amorphous In-Ga oxide (In:Ga = 1:5), Ga atom (bonded to 5 O; to 4 O without the defect; 3.49 Å from the defect) at interstitial H (charge +1; as a hydroxyl; nearest metals Ga at 2.3 Å, Ga at 2.5 Å, In at 2.8 Å, Ga at 2.8 Å and In at 3.3 Å) by r2SCAN meta-GGA (remark: not checked against measurements; a learned potential made the glass; includes a lasting rearrangement of the glass; without the cell's charged background, about 0.2 eV higher per unit of positive charge; with the core hole its sign may differ) -> initial-state Ga 1s binding-energy shift (relative to its element's mean in the defect-free film) -0.01 eV, initial-state Ga 1s binding-energy shift (relative to the same atom without the defect) -0.27 eV
amorphous Ga-Zn oxide (Ga:Zn = 2:1), Ga atom (bonded to 4 O; 3.39 Å from the defect) at an O vacancy with one H 2.6 Å away (charge -1; as H on metal; the missing O was bonded to 3 Ga; the metals nearest to the vacant site are Ga at 1.4 Å, Ga at 1.6 Å, Ga at 2.2 Å, Ga at 3.4 Å and Zn at 3.4 Å) by r2SCAN meta-GGA (remark: not checked against measurements; a learned potential made the glass; metals trap two of the electrons; without the cell's charged background, about 0.2 eV higher per unit of positive charge; with the core hole its sign may differ) -> initial-state Ga 1s binding-energy shift (relative to its element's mean in the defect-free film) -0.14 eV, initial-state Ga 1s binding-energy shift (relative to the same atom without the defect) -0.03 eV
non-crystalline Ga2O3, Ga atom (bonded to 5 O; 3.90 Å from the defect) at an O vacancy holding one H (charge -1; as H on metal; the missing O was bonded to 3 Ga; nearest metals Ga at 1.6 Å, Ga at 1.9 Å, Ga at 2.1 Å, Ga at 3.2 Å and Ga at 3.4 Å) by r2SCAN meta-GGA (remark: not checked against measurements; a learned potential made the glass; metals trap two of the electrons; without the cell's charged background, about 0.2 eV higher per unit of positive charge; with the core hole its sign may differ) -> initial-state Ga 1s binding-energy shift (relative to its element's mean in the defect-free film) -0.11 eV, initial-state Ga 1s binding-energy shift (relative to the same atom without the defect) -0.12 eV
amorphous Ga-Zn oxide (Ga:Zn = 1:1), Ga atom (with a share of the trapped electrons; neighbours O at 1.85, 1.86 and 2.13 Å; nearest metal Ga at 2.41 Å; 2.76 Å from the defect) at interstitial H (charge -1; as a hydroxyl; nearest metals Zn at 2.2 Å, Zn at 2.5 Å, Ga at 2.7 Å, Ga at 2.8 Å and Ga at 3.0 Å) by r2SCAN meta-GGA (remark: not checked against measurements; a learned potential made the glass; metals trap two of the electrons; without the cell's charged background, about 0.2 eV higher per unit of positive charge; with the core hole its sign may differ) -> initial-state Ga 1s binding-energy shift (relative to its element's mean in the defect-free film) -0.26 eV, initial-state Ga 1s binding-energy shift (relative to the same atom without the defect) -0.18 eV
amorphous In-Ga oxide (In:Ga = 1:2), Ga atom (bonded to 5 O; 2.36 Å from the defect) at an O vacancy holding two H (charge +2; as one H on metal and a hydroxyl; the missing O was bonded to 1 In and 2 Ga; nearest metals Ga at 1.9 Å, In at 2.2 Å, Ga at 2.5 Å, Ga at 2.8 Å and Ga at 3.6 Å) by r2SCAN meta-GGA (remark: not checked against measurements; a learned potential made the glass; without the cell's charged background, about 0.2 eV higher per unit of positive charge; with the core hole its sign may differ) -> initial-state Ga 1s binding-energy shift (relative to its element's mean in the defect-free film) 0.00 eV, initial-state Ga 1s binding-energy shift (relative to the same atom without the defect) 0.32 eV